{"formula": "orthorhombic Zr6MoW3", "sg": "No. 38", "xc": "PET-MAD-S 1.6 (machine-learned potential)", "remark": "without LO-TO splitting", "highest zone-center phonon [cm-1]": 192}
{"formula": "Co2IrAl3", "sg": "P4/mmm", "xc": "MACE-MPA-0 (machine-learned potential)", "volume [Å³/atom]": 12.3}
{"formula": "NbZnIn2", "sg": "P4/mmm", "xc": "MACE-MPA-0 (machine-learned potential)", "shear modulus (Hill average) [GPa]": 46.82, "Young's modulus (Hill average) [GPa]": 121.8, "elastic constant C11 [GPa]": 136.7, "elastic constant C12 [GPa]": 75.03, "elastic constant C13 [GPa]": 87.49, "elastic constant C33 [GPa]": 145.7}
{"formula": "rutile GeO2", "sg": "P42/mnm", "xc": "SevenNet-l3i5+D3(BJ) (machine-learned potential)", "remark": "without LO-TO splitting", "highest zone-center phonon [cm-1]": 813, "observed": "highest zone-centre phonon 870 cm⁻¹ (rutile, single crystal, B2g, Raman)"}
{"formula": "BeAg2TiS4", "sg": "I-42m", "case": "-3% uniaxial strain along [100], other dimensions held", "xc": "DFT-HSE06", "remark": "without LO-TO splitting", "highest zone-center phonon [cm-1]": 510}
{"formula": "rhombohedral NaCaTeI", "sg": "No. 160", "xc": "DFT-PBEsol", "lowest optical phonon at the zone centre (negative if imaginary) [cm⁻¹]": 57.66, "mean electronic relative permittivity": 4.811, "mean lattice thermal conductivity at 300 K [W/(m K)]": 1.038, "lattice thermal conductivity across the c axis at 300 K [W/(m K)]": 1.231, "lattice thermal conductivity along the c axis at 300 K [W/(m K)]": 0.651, "mean lattice thermal conductivity at 300 K with a single isotope of each element [W/(m K)]": 1.041}
{"formula": "orthorhombic MoNi", "sg": "No. 51", "case": "[001], [100] shear strain component = +4.5%", "xc": "DFT (LDA)", "density of states within about 0.2 eV of the Fermi level [states/eV per atom]": 0.903, "mean Fermi velocity [10⁵ m/s]": 3.230}
{"formula": "triclinic Li2CaMgBr5Cl", "sg": "No. 1", "xc": "DFT-PBEsol", "static dielectric constant": 9.0}
{"formula": "InGaZnO4", "sg": "R3m", "case": "-1% biaxial strain in the (0001) plane", "xc": "vdW-DF3-opt2", "volume [Å³/atom]": 11.7}
{"formula": "tetragonal MgCaRh2Ge2", "sg": "No. 99", "xc": "DFT-PBEsol", "density of states within about 0.2 eV of the Fermi level [states/eV per atom]": 0.456, "shear modulus (Hill average) [GPa]": 40.04, "Young's modulus (Hill average) [GPa]": 102.9, "elastic constant C11 [GPa]": 155.7, "elastic constant C12 [GPa]": 68.53, "elastic constant C13 [GPa]": 52.07}
{"formula": "tetragonal La3ZnIn2", "sg": "No. 123", "case": "(001)-plane biaxial strain: +2.25%, cell clamped out of plane", "xc": "DFT-HSE06", "remark": "without LO-TO splitting", "highest zone-center phonon [cm-1]": 107}
{"formula": "tetragonal AlGaSe5", "sg": "No. 82", "case": "pressurized to 0.5 GPa", "xc": "r2SCAN+D3(BJ)-ATM", "lowest optical phonon at the zone centre (negative if imaginary) [cm⁻¹]": 93.60, "mean electronic relative permittivity": 9.199, "long-wavelength refractive index (mean over directions)": 3.033, "birefringence (extraordinary less ordinary index)": -0.687}
{"formula": "tetragonal CaZn3Te4", "sg": "No. 115", "xc": "evGW@r2SCAN", "calculated band gap [eV]": 2.68}
{"formula": "BaSb2Te4", "sg": "R-3m", "xc": "rVV10", "formation energy [eV/atom]": -0.53}
{"formula": "LaYBi2", "sg": "R-3m", "case": "-1% biaxial strain in the (10-10) plane", "xc": "DFT-r2SCAN", "lattice constant c [Å]": 22.23, "density [g/cm³]": 7.928, "mean distance to the nearest neighbour [Å]": 3.203, "shortest distance from La to its first shell of neighbours [Å]": 3.285, "longest distance from La to its first shell of neighbours [Å]": 3.297, "strain normal to the (10-10) plane [%]": 0.823}
{"formula": "orthorhombic W3TiSe4Te4", "sg": "No. 25", "xc": "r2SCAN+rVV10", "density of states within about 0.4 eV of the Fermi level [states/eV per atom]": 0.350}